Calculated properties

M06-SX predicts that Cs₂CuMnI₅Cl (Fmm2) has a calculated band gap of 0.59 eV.